Crystal	Space group	Functional	Energy spacing of the two uppermost valence bands [eV]
H6 N1 P1 Se2	Cmme	r2SCAN+rVV10	0.22
Ag3 S2 Tl1	Pbcn	DFT (r2SCAN)	0.00
Ba2 Sn1	Pnma	DFT (r2SCAN)	0.13
Cu1 Hf1 In1 Se1 Te2	Cmcm	r2SCAN+rVV10	0.03
CdCl2	P-3m1	r2SCAN+rVV10	0.00
ordered TiFe2Ge0.25Si0.75	R-3m	DFT (r2SCAN)	0.00
SbAsF8	P21/m	r2SCAN+rVV10	0.00
CHLiO2	C2/c	r2SCAN+rVV10	0.00